With rev-vdW-DF2 on r2SCAN+rVV10 geometries, we obtain for one N2 molecule in amorphous Al2SiO5 (remark: not checked against measurements; a learned potential made the glass; in some cells a lower path may be missing, or counted from a lower form of the glass, or the top is approximate, as no saddle converged) a barrier to diffusion (highest point of the easiest path through the glass, relative to the lowest site, median over 5 cells) of 2.62 eV.
With r2SCAN+rVV10, we obtain for one NH3 molecule in amorphous SiBCN with 8% H (modelled as Si28B24N54C8H10) (at one cell's bottleneck, in a ring of 6 Si, 3 B, 2 C and 7 N atoms, centred 1.44 Å from the nearest atom of the undisturbed glass, closest contact N to H 1.99 Å) (remark: not checked against measurements; the glass is a bond-switching model; for the intact gas, which may also react with the glass; counted from a lower form of the glass) a barrier to diffusion (highest point of the easiest path through the glass, relative to the lowest site) of 3.11 eV.